First-principles data

Task: estimate the G0W0@ωB97X-D3(BJ)//ωB97X-D3(BJ) result for gaseous SnO(OH)2 (name: dihydroxooxotin) (remark: not checked against measurements).
Answer: binding energy of occupied level 2 counted down from the HOMO, degenerate levels counted once 12.1 eV, binding energy of occupied level 3 counted down from the HOMO, degenerate levels counted once 12.7 eV, binding energy of occupied level 4 counted down from the HOMO, degenerate levels counted once 13.4 eV, binding energy of occupied level 5 counted down from the HOMO, degenerate levels counted once 13.5 eV, binding energy of occupied level 6 counted down from the HOMO, degenerate levels counted once 14.7 eV and binding energy of occupied level 7 counted down from the HOMO, degenerate levels counted once 17.5 eV

Task: estimate the G0W0@ωB97X-D3(BJ)//ωB97X-D3(BJ) result for gaseous InF3(OMe2) (name: (dimethyl ether)trifluoroindium) (remark: not checked against measurements).
Answer: binding energy of occupied level 2 counted down from the HOMO, degenerate levels counted once 13.3 eV, binding energy of occupied level 3 counted down from the HOMO, degenerate levels counted once 13.6 eV, binding energy of occupied level 4 counted down from the HOMO, degenerate levels counted once 14.3 eV, binding energy of occupied level 5 counted down from the HOMO, degenerate levels counted once 14.4 eV, binding energy of occupied level 6 counted down from the HOMO, degenerate levels counted once 15.3 eV and binding energy of occupied level 7 counted down from the HOMO, degenerate levels counted once 15.8 eV

Q: What does G0W0@ωB97X-D3(BJ)//ωB97X-D3(BJ) give for gaseous [AlI3]2 (name: aluminium triiodide dimer) (remark: not checked against measurements)?
A: The binding energy of occupied level 2 counted down from the HOMO, degenerate levels counted once is 9.8 eV, the binding energy of occupied level 3 counted down from the HOMO, degenerate levels counted once is 10.0 eV, the binding energy of occupied level 4 counted down from the HOMO, degenerate levels counted once is 10.3 eV, the binding energy of occupied level 5 counted down from the HOMO, degenerate levels counted once is 10.6 eV, the binding energy of occupied level 6 counted down from the HOMO, degenerate levels counted once is 11.0 eV and the binding energy of occupied level 7 counted down from the HOMO, degenerate levels counted once is 11.3 eV.

Q: What does G0W0@ωB97X-D3(BJ)//ωB97X-D3(BJ) give for gaseous AlMe3(SMe2) (name: (dimethyl sulfide)trimethylaluminium) (remark: not checked against measurements)?
A: The binding energy of occupied level 2 counted down from the HOMO, degenerate levels counted once is 10.0 eV, the binding energy of occupied level 3 counted down from the HOMO, degenerate levels counted once is 11.9 eV, the binding energy of occupied level 4 counted down from the HOMO, degenerate levels counted once is 12.9 eV, the binding energy of occupied level 5 counted down from the HOMO, degenerate levels counted once is 13.3 eV, the binding energy of occupied level 6 counted down from the HOMO, degenerate levels counted once is 13.8 eV and the binding energy of occupied level 7 counted down from the HOMO, degenerate levels counted once is 15.2 eV.